Calculated properties

Crystal & Symmetry & Case & Method & Result & expt. \\
\hline
SrSnTe2 & Cm & - & r2SCAN meta-GGA & formation energy from the elements -1.14 eV per atom & - \\
PbSnS2 & R-3m & - & PET-OMat-S (machine-learned potential) & wavenumber of the lowest-lying optical phonon at the Brillouin zone centre (negative if imaginary) -26.19 cm⁻¹ & - \\
ordered Cd0.5Zn0.5Se0.75Te0.25 & Pm & +2.25% shear strain between [001] and [010] & Stillinger-Weber (force field) & elastic strain energy 1.333 meV atom⁻¹; shearing stress 0.705 GPa & - \\
B2S3 & Cmc21 & - & r²SCANh & theoretical E_gap 3.08 eV & B2S3 (phase not stated): band gap 3.7 eV \\
ordered Ga0.25Al0.75P0.75As0.25 & R3m & - & GGA-PBEsol & formation energy from the elements -0.49 eV per atom & - \\
FeCo5Ge2 & I4/mmm & - & MACE-MPA-0 (machine-learned potential) & Debye temperature from elastic wave velocities 384.4 K & - \\
NbMoSi2 & P3m1 & on the lattice of NbMoAs2 & GGA-PBEsol & theoretical E_gap 0.00 eV & - \\
ordered In0.6Al0.4P0.4As0.6 & R3m & +0.5% biaxial strain in the (0001) plane & HSE06 hybrid DFT & cell volume per atom 25.3 Å3/atom & - \\
ordered Ga0.5Al0.5As & C2/m & - & HSE06 hybrid DFT & theoretical E_gap 0.81 eV & - \\
VNO & P21/c & on the lattice of NbNO & r2SCAN meta-GGA & average of the 7 shortest interatomic distances from the V site 2.130 angstrom & - \\
ordered In0.6Al0.4P0.8Sb0.2 & Imm2 & - & HSE06 hybrid DFT & theoretical E_gap 1.18 eV & - \\
ScCu4Ga & F-43m & - & PET-OMat-S (machine-learned potential) & formation energy from the elements -0.26 eV per atom & - \\